Sr3SnO(100) on MgS(100) by r²SCAN+rVV10 with HSE06 band edges (remark: this method failed a lab check: a barrier's change between two metals on one substrate) => electron barrier 0.85 eV, hole barrier 2.98 eV
NiTe2(0001) on Sc2S3(001) by r²SCAN+rVV10 with HSE06 band edges (remark: this method failed a lab check: a barrier's change between two metals on one substrate) => electron barrier 0.71 eV, hole barrier 1.23 eV
HfH2 on GaP(110) by r²SCAN with HSE06 band edges (remark: this method failed its lab check) => electron barrier 1.08 eV, hole barrier 1.15 eV
CoSi(110) on Ca2Ge(011) by r²SCAN+rVV10 with HSE06 band edges (remark: this method failed a lab check: a barrier's change between two metals on one substrate) => electron barrier 0.71 eV, hole barrier -0.02 eV